DFT results

With MEAM (force field), we obtain for a (10-10) slab of Al5Ni [P-3m1, no. 164] (4.9-Å-thick slab) a surface formation energy of 0.94 J/m2.

Calculations on As4Be4Ge3P2Sb2Si [P1, no. 1] with PBEsol yield a ΔE_f of -0.09 eV/atom.

Calculations on a (1 0 0) slab of ordered PbSe0.4Te0.6 [I4/mmm, no. 139] (8.9-Å-thick slab) with HSE06 yield an EA of 3.69 eV.

Calculations on a neutral O vacancy (next to 1 Ta and 2 V) in O4TaV [P2/c, no. 13] (24-atom simulation cell) with PBEsol yield an electronic DOS in a window of about ±0.4 eV centered on the Fermi energy of 0.471 states/eV per atom, a spin polarization around the Fermi energy of 86.54 %, a total spin magnetic moment of the cell of 8 μB and a maximum atom-resolved spin moment of 1.563 μB.